First-principles data

gas-phase dissociation CH2tBu → tBu + CH2, parent molecule: neopentyl radical
functional: CCSD(T)//ωB97X-D3(BJ)
remark: not checked against measurements
BDE(0 K): 4.06 eV

the gas-phase dissociation Zr(NH2)2 → Zr(NH2) + NH2
functional: PBE0-D3(BJ)//ωB97X-D3(BJ)
remark: not checked against measurements; a ground state's spin is unsure
BDE(0 K): 4.32 eV

SnH$_2$F → SnHF + H (gas phase)
functional: ωB97M-V//ωB97X-D3(BJ)
remark: not checked against measurements
BDE(0 K): 1.53 eV

the gas-phase dissociation ClOF → ClF + O
functional: B2GP-PLYP-D3(BJ)//ωB97X-D3(BJ)
remark: not checked against measurements
BDE(0 K): 1.61 eV

gas-phase dissociation GeHEt2 → GeHEt + C2H5
functional: ωB97M-V//ωB97X-D3(BJ)
remark: not checked against measurements
BDE(0 K): 1.90 eV

HfBr$_4$ → HfBr$_3$ + Br (gas phase)
functional: ωB97M-V//ωB97X-D3(BJ)
remark: not checked against measurements
BDE(0 K): 4.43 eV

the gas-phase dissociation YEtCl2 → YEtCl + Cl
functional: ωB97M-V//ωB97X-D3(BJ)
remark: not checked against measurements
BDE(0 K): 5.60 eV

gas-phase dissociation GeMeCl3 → GeCl3 + CH3
functional: B2GP-PLYP-D3(BJ)//ωB97X-D3(BJ)
remark: not checked against measurements
BDE(0 K): 3.33 eV